Simulation summary

formula & system & method & remark & impurity-induced excess boundary resistance (resistance × area) [fΩ m²] & area-specific resistance [fΩ m²] & average reflection probability R [%] & ballistic Landauer conductance per unit area [×10¹⁵ S/m²] \\
\hline
C at the Σ3 (111)[11̄0] symmetric tilt grain boundary in bcc Mo & interstitial impurity, 1.45 impurity atoms per nm² & LAK + Landauer transport & the same calculation in r2SCAN missed its lab check on pure metals' clean boundaries; may not be converged & 0.064 & 0.871 & 50.3 & 0.5775 \\
Ni at the Σ5 (210)[001] symmetric tilt grain boundary in fcc Cu & substitutional solute on the Cu site, 1.17 atoms nm⁻² & PBEsol + Landauer transport & the same calculation in r2SCAN missed its lab check on pure metals' clean boundaries; the solute hardly binds there; the solute's site lies off the boundary plane & 0.016 & 0.155 & 15.3 & 0.9824 \\
B at the symmetric tilt GB in hcp Ru with boundary plane (101̄2) and tilt axis [12̄10] & interstitial impurity, 2.92 impurity atoms per nm² & PBEsol + Landauer transport & the same calculation in r2SCAN missed its lab check on pure metals' clean boundaries; may not be converged & 0.003 & 0.547 & 48.6 & 0.8885 \\